Simulation summary

According to r2SCAN meta-GGA, a strontium-for-hafnium substitution (Sr_Hf) in HZO (No. 2) (an ordered alloy) has a shortest Sr–O separation, defect charge 0 of 2.28 angstrom, a displacement of Sr from the lattice site in charge state 0 of 0.18 angstrom, a shortest Sr–O separation, defect charge -1 of 2.28 angstrom and a displacement of Sr from the lattice site in charge state -1 of 0.16 angstrom.
At the HSE06 hybrid DFT level, a strontium-for-magnesium substitution (Sr_Mg) in magnesium aluminate spinel shows a shortest Sr–O separation, defect charge +2 of 2.22 angstrom, a displacement of Sr from the lattice site in charge state +2 of 0.42 angstrom, a shortest Sr–O separation, defect charge +1 of 2.17 angstrom and a displacement of Sr from the lattice site in charge state +1 of 0.11 angstrom.